DFT results

GGA-PBEsol predicts that In2Al3P5 in R3m has a V/N of 22.3 Å³/atom.

PET-OMat-S+D3(BJ) (machine-learned potential) predicts that Ca2SCl2 in P-3m1 has a lowest optical-branch frequency at the BZ center (negative for an imaginary mode) of 92.04 cm^-1.

GGA-PBEsol gives La6As3P in Cm (uniaxial strain ∥ [100]: +0.5%) (remark: without LO-TO splitting) a highest-frequency Γ mode without LO–TO splitting of 252 cm^-1.

HSE predicts that aluminum tetraoxycarbide (Al4CO4) in I-4 (remark: without LO-TO splitting) has a highest-frequency Γ mode without LO–TO splitting of 845 cm^-1.